First-principles data

Crystal  Space group  Case  Theory  Remark  Threshold defect concentration (lowering the lattice thermal conductivity at 300 K by 10%) [cm⁻³]  Threshold defect concentration (lowering the lattice thermal conductivity at 300 K by 50%) [cm⁻³]
3C-SiC  F-43m  interstitial Au, charge +1, no free-carrier scattering  PBEsol (partly with r2SCAN force constants) + T-matrix and Boltzmann transport  the same calculation in r2SCAN missed its lab check on dopants that give free carriers; the defect's scattering is probably a little low; from a small supercell, whose images affect the defect strongly  1.6e+18  2.4e+19